Within PBE+SOC, Cu4BrCl3 (P-43m) (remark: doubtful: it includes the strain energy of another functional's geometry) is found to have an energy of mixing from CuBr and CuCl in the F-43m structure of 2.295 meV/atom.